First-principles data

bare TiN(100), tricarbonyl(2,3-dimethylbutadiene)ruthenium adsorbed on a full inhibitor layer of butanal (bound by butanal → C4H7O* + ½ H2; 5.6 per nm²), 1.78 nm² cell, gas at 10 Pa / transition-state theory on rev-vdW-DF2//r²SCAN+rVV10 (remark: not checked against measurements; with estimated vibrations) / log10 of the equilibrium site occupancy (fraction of sites) by the intact molecule at 250 °C, neglecting reactions: -9.9
amorphous SiO2 with 4.1 OH per nm², isopropoxodimethylaluminium adsorbed on a full inhibitor layer of bis(dimethylamino)dimethylsilane (bound by SiMe2(NMe2)2 + H* → SiC4H12N* + C2H7N; 2.1 per nm²), 1.45 nm² cell, gas at 10 Pa / transition-state theory on ωB97M-V//r²SCAN+rVV10 (remark: not checked against measurements; one patch of a glass that a learned potential made; the slab has a lower form; with estimated vibrations) / log10 of the equilibrium site occupancy (fraction of sites) by the intact molecule at 250 °C, neglecting reactions: -3.1
bare Ru(0001), (cyclopentadienyl)tris(dimethylamido)hafnium adsorbed on a full inhibitor layer of trimethoxy(propyl)silane (bound by Si(nPr)(OMe)3 → SiC6H15O3* + ½ H2; 1.9 per nm²), less one molecule per cell,, 1.57 nm² cell, gas at 10 Pa / transition-state theory on rev-vdW-DF2//r²SCAN+rVV10 (remark: not checked against measurements; with estimated vibrations) / log10 of the equilibrium site occupancy (fraction of sites) by the intact molecule at 250 °C, neglecting reactions: -2.3
clean tungsten (110) surface, trichloro(cyclopentadienyl)hafnium adsorbed on a full inhibitor layer of acetylacetone (enol) (bound by Hacac → C5H7O2* + ½ H2; 2.7 per nm²), less one molecule per cell,, supercell area 1.48 nm², p<sub>gas</sub> = 10 Pa / transition-state theory on optB88-vdW//r²SCAN+rVV10 (remark: not checked against measurements; with estimated vibrations) / log10 of the equilibrium site occupancy (fraction of sites) by the intact molecule at 250 °C, neglecting reactions: 0.0
clean cobalt (0001) surface, tricarbonyl(trimethylenemethane)ruthenium adsorbed on a full inhibitor layer of ethanol (bound by EtOH → C2H5O* + ½ H2; 5.4 per nm²), less one molecule per cell,, supercell area 1.47 nm², p<sub>gas</sub> = 10 Pa / transition-state theory on rev-vdW-DF2//r²SCAN+rVV10 (remark: not checked against measurements; the reference layer relaxed to a lower form; with estimated vibrations) / log10 of the equilibrium site occupancy (fraction of sites) by the intact molecule at 250 °C, neglecting reactions: -10.6
clean copper (111) surface, tetraisopropoxohafnium adsorbed on a full inhibitor layer of aniline (bound by aniline → C6H6N* + ½ H2; 5.4 per nm²), supercell area 1.48 nm², p<sub>gas</sub> = 10 Pa / transition-state theory on rev-vdW-DF2//r²SCAN+rVV10 (remark: not checked against measurements; with estimated vibrations) / log10 of the equilibrium site occupancy (fraction of sites) by the intact molecule at 250 °C, neglecting reactions: -9.9
Si(100)-(2×1) surface with one NH<sub>2</sub> and one H per dimer and all NH<sub>2</sub> groups aligned on one side of the row, (dimethylamino)trimethylsilane adsorbed, supercell area 1.18 nm², p<sub>gas</sub> = 10 Pa / transition-state theory on optB88-vdW//r²SCAN+rVV10 (remark: not checked against measurements) / log10 of the equilibrium site occupancy (fraction of sites) by the intact molecule at 250 °C, neglecting reactions: -7.3
a-HfO<sub>2</sub> slab with 6.7 surface OH per nm², tetrakis(dimethylamido)hafnium adsorbed on a full inhibitor layer of ethanethiol (bound by EtSH + OH* → C2H5S* + H2O; 3.3 per nm²), supercell area 1.19 nm², p<sub>gas</sub> = 10 Pa / transition-state theory on ωB97M-V//r²SCAN+rVV10 (remark: not checked against measurements; one patch of a glass that a learned potential made; with estimated vibrations) / log10 of the equilibrium site occupancy (fraction of sites) by the intact molecule at 250 °C, neglecting reactions: -13.0
monoclinic ZrO<sub>2</sub>(-111), hydroxylated (4.5 bridging OH per nm²), HfCl4 adsorbed on a full inhibitor layer of butanethiol (bound by BuSH + OH* → C4H9S* + H2O; 3.0 per nm²), less one molecule per cell,, supercell area 1.33 nm², p<sub>gas</sub> = 10 Pa / transition-state theory on optB88-vdW//r²SCAN+rVV10 (remark: not checked against measurements; with estimated vibrations) / log10 of the equilibrium site occupancy (fraction of sites) by the intact molecule at 250 °C, neglecting reactions: 0.0
bare Pt(111), MoCl5 adsorbed on a full inhibitor layer of bis(dimethylamino)dimethylsilane (bound by SiMe2(NMe2)2 → SiC6H17N2* + ½ H2; 1.2 per nm²), 1.67 nm² cell, gas at 10 Pa / transition-state theory on r²SCAN+rVV10 (remark: not checked against measurements; with estimated vibrations) / log10 of the equilibrium site occupancy (fraction of sites) by the intact molecule at 400 °C, neglecting reactions: 0.0
amorphous Si<sub>3</sub>N<sub>4</sub> with 4.3×10¹⁴ cm⁻² NH<sub>2</sub> and 4.3×10¹⁴ cm⁻² NH, HfCl4 adsorbed on a full inhibitor layer of dichlorodimethylsilane (bound by SiMe2Cl2 + H* → SiC2H6Cl* + HCl; 2.6 per nm²), supercell area 1.16 nm², p<sub>gas</sub> = 10 Pa / transition-state theory on HSE06-D3(BJ)//r²SCAN+rVV10 (remark: not checked against measurements; one patch of a glass that a learned potential made; the slab has a lower form; with estimated vibrations) / log10 of the equilibrium site occupancy (fraction of sites) by the intact molecule at 250 °C, neglecting reactions: -8.1
θ-TaN(0001), with a full layer of NH in the places of the next N, butanethiol adsorbed, 0.89 nm² cell, gas at 10 Pa / transition-state theory on r²SCAN+rVV10 (remark: not checked against measurements; a structure isn't fully relaxed) / log10 of the equilibrium site occupancy (fraction of sites) by the intact molecule at 250 °C, neglecting reactions: -7.8